First-principles data

1. reaction Ni(CH2CHCH2)(Cp)* → Ni(CH2CHCH2)* + (Cp)* on Al/Ni-terminated NiAl(110) precovered with 12.8 Al per nm², in-plane cell area 0.94 nm²: rev-vdW-DF2 (remark: this method missed its lab check on clean surfaces' barriers; the surface itself rearranges; the barrier may be far too high, as the path may not begin at the reactant's lowest pose; the saddle has no imaginary mode on a rigid slab; DFT didn't follow the whole path) reaction barrier measured from the adsorbed reactant 1.07 eV, reverse barrier height, Eb,rev, from products at infinite separation on the surface 2.15 eV
2. a C dangling bond (backed by three Si) with Al in place of the C near the interface of SiO2 on the polar faces of 4H-SiC, 0.9 Å into the 4H-SiC from interface 2, the C face, (000-1), of 4H-SiC against SiO2: hybrid DFT (HSE06) (remark: one site in one model; its depth differs with its charge) net spin magnetic moment in charge state -1 1 Bohr magnetons, shortest interatomic distance from the Al atom to a bonded neighbour, Si, charge state -1 2.317 angstrom, atomic charge of Al in the intrinsic atomic orbital basis, charge state -1 -0.08 e, largest Hirshfeld-projected spin on any one atom, an Al atom, charge state -1 0.47 Bohr magnetons
3. Si0.5Ge0.5(100)-(2×1), with one Cl on each dimer atom, etch step H(g) → H (on its neighbour Si), with the surface's Si-Si parted (the first reaction of H• near the Si-Si back bond of (*Ge)(*GeCl)(*Si)SiCl), 1.22 nm² cell: r²SCAN+rVV10 (remark: one random arrangement of the alloy; the saddle may be that of another motion) Si-H separation at the saddle point (bond formed in the reaction) 4.21 angstrom, lower bound on the imaginary-mode wavenumber of the transition state 187 cm^-1
4. TiSi2O6 glass, one Cl2 molecule, at one cell's bottleneck, in a ring of 2 Ti, 4 Si and 6 O atoms, centred 2.27 Å from the nearest atom of the undisturbed glass, closest contact Cl to O 2.69 Å: transition-state theory on r²SCAN+rVV10 (remark: not checked against measurements; a learned potential made the glass; bonds of the glass change; for the intact gas, which may also react with the glass; uncertain by an order of magnitude or more; a real film may be far more permeable) decimal logarithm of the permeability P (mol m⁻¹ s⁻¹ Pa⁻¹) of that simulation cell in the dilute-gas limit at 200 °C -32.0, decimal logarithm of the permeability P (mol m⁻¹ s⁻¹ Pa⁻¹) of that simulation cell in the dilute-gas limit at 400 °C -27.3, decimal logarithm of the permeability P (mol m⁻¹ s⁻¹ Pa⁻¹) of that simulation cell in the dilute-gas limit at 900 °C -22.5
5. addition reaction RuO4 + GeH4 → RuO2(GeH3O)(OH) in the gas phase: transition-state theory with Eckart tunneling on PW6B95-D3(BJ)//ωB97X-D3(BJ) (remark: not checked against measurements; may be far slower at low pressure) log₁₀[k∞(100 °C)/(cm³ molec⁻¹ s⁻¹)] -15.5, log₁₀[k∞(200 °C)/(cm³ molec⁻¹ s⁻¹)] -14.8, log₁₀[k∞(300 °C)/(cm³ molec⁻¹ s⁻¹)] -14.3, log₁₀[k∞(400 °C)/(cm³ molec⁻¹ s⁻¹)] -13.9
6. OH-terminated α-cristobalite SiO2(101) bearing 4.9 single Si–OH groups per square nanometer, C atom (in C7H9MgO3; bonded to H, O and 2 C) of the adsorbed product of the step O-Mg(EtCp)* + O3 → O-Mg(EtCpO3)* (earlier: Mg(EtCp)2 binds at O-H and loses EtCp as EtCpH), coverage = 0.61/nm2: PBEsol ΔSCF on r²SCAN+rVV10 geometries (remark: not checked against measurements; the product may have lower forms) core-level C 1s binding-energy shift (relative to C bonded to H, 2 C and Mg in gaseous Mg(EtCp)2, C-C 1.42 Å, C-Mg 2.32 Å) 1.51 eV
7. the reaction Ru(C2H5)Cp(CO)2* → Ru(C2H5)Cp(CO)* + CO* on Ru(10-15) precovered with 8.9 O per nm², 1.69 nm² cell: rev-vdW-DF2 (remark: this method missed its lab check on clean surfaces' barriers; the layer has a lower arrangement that the search missed; the barrier may be too high, as the path starts above the reactants' lowest state; the layer rearranges into a higher form than its reference, and a lower one may exist; the search may have missed a lower arrangement of the layer) energy of the activated complex relative to the reactant in the gas phase -1.24 eV
8. excess fluorine atom in a-Ta75Si25, one simulation cell, energetically preferred site, four Ta atoms at 2.09, 2.17, 2.21 and 2.22 Å, ZPE neglected: PBEsol on rescaled r²SCAN geometries (remark: not checked against measurements; a learned potential made the glass) solution energy Es per dissolved atom at the energetically preferred site, from F2 gas -2.08 eV
9. copper interstitial close to the amorphous HfO2/amorphous InGaZn4O7 interface, 1.7 Å into the amorphous InGaZn4O7 from interface 2, bonded to 4 O at charge +3, bonded to 3 O + 2 Zn at charge +1, Fermi level at the VBM of amorphous InGaZn4O7, against fcc Cu: DFT (r2SCAN) (remark: one site in one model; includes a wider rearrangement of the stack; the defect moves or rebonds away from this site; its depth differs with its charge; not checked against measurements) formation energy of the defect with charge q = +2 -1.71 eV
10. F-decorated V_N near the interface between Al2SiO5 and GaN(0001), in the GaN, 1.5 Å away from interface 1 with Al2SiO5, gallium face (0001): DFT (r2SCAN) (remark: one site in one model; the defect moves or rebonds away from this site; its depth differs with its charge; not checked against measurements) binding energy (bound if positive) versus interstitial F at a depth of 5.1 Å in GaN, Fermi energy at the CBM of GaN 2.80 eV
11. HfZrO4 (hafnium zirconium oxide) (P21, #4), S_O, ordered alloy structure, 2a position with a local environment of 2 Zr, 1 Hf and 1 O, site–neighbour distances averaging 2.21 Å: r²SCAN with HSE06 band edges (remark: an unsure finite-size correction; the host's gap may be too narrow) (2+/6+) defect level above the top of the valence band 1.42 eV, (2+/6+) defect level below the bottom of the conduction band 4.29 eV
12. bare GaN(10-10) surface, band of the antisymmetric Ga-N stretch of N bonded to three Ga and Hf (the 3rd highest in wavenumber of 3 such; one mode per cell) at the reacting site after the step HfCl4 → HfCl3* + Cl*, in-plane cell area of 1.0 nm²: DFT-PBEsol (remark: the product may have lower forms; less sure, as it couples to atoms that were held) harm. freq. 537 cm^-1